{"formula": "magnesium tantalate (MgTa2O6)", "sg": "Pmn21", "xc": "r2SCAN meta-GGA", "switching barrier upper bound [meV/atom]": 86.5, "polar well depth upper bound [meV/atom]": 86.5, "ideal switching field upper bound [MV/cm]": 121, "non-polar reference's energy above the crystal [meV/atom]": 86.5}
{"formula": "Mn4OF6", "sg": "P63mc", "xc": "r²SCAN+U", "switching barrier upper bound [meV/atom]": 192, "polar well depth upper bound [meV/atom]": 192, "ideal switching field upper bound [MV/cm]": 433, "non-polar reference's energy above the crystal [meV/atom]": 192}